Simulation summary

Ba1 Br1 H3 Sr1 [C2/m] by r2SCAN -> mean distance from Ba to its 7 nearest neighbours 2.722 Å, mean distance from Sr to its 7 nearest neighbours 2.629 Å